DFT results

* amorphous HfO2 with 6.7 OH per nm², carrying the product of Mo(CO)6 → Mo(CO)5* + CO, reaction Mo(CO)5* + H2 → Mo(CO)4(H2)* + CO, 1.19 nm² cell, gas at 10 Pa: transition-state theory on ωB97M-V//r2SCAN+rVV10 (remark: not checked against measurements; one patch of a glass that a learned potential made) Arrhenius activation energy for desorption of the gaseous product at 250 °C 0.29 eV, 250 °C desorption rate constant of the gaseous product, as log10(k/s⁻¹) 11.6